Simulation summary

Calculations on the WSi$_2$ (110)/La$_2$O$_2$Te (103) interface, coincidence cell 4 with r2SCAN+rVV10 with HSE06 band edges (remark: this method failed a lab check: a barrier's change between two metals on one substrate) yield an electron barrier of 1.28 eV and a hole barrier of 1.34 eV. Calculations on the Nb$_3$Sn (110)/RbLuO$_2$ (10-14) interface with r2SCAN+rVV10 with HSE06 band edges (remark: this method failed a lab check: a barrier's change between two metals on one substrate) yield an electron barrier of 0.901 eV and a hole barrier of 4.27 eV. Calculations on P-62m Yb3Si5(10-10) on P-3m1 Ge2As2Te5(0001) with r2SCAN+rVV10 with HSE06 band edges (remark: this method failed a lab check: a barrier's change between two metals on one substrate) yield an electron barrier of -0.0994 eV and a hole barrier of 0.551 eV. With r2SCAN+rVV10 with HSE06 band edges, we obtain for the TaO$_2$ (100)/hexagonal MoS$_2$ (0001) interface (remark: this method failed a lab check: a barrier's change between two metals on one substrate) an electron barrier of 0.282 eV and a hole barrier of 1.16 eV.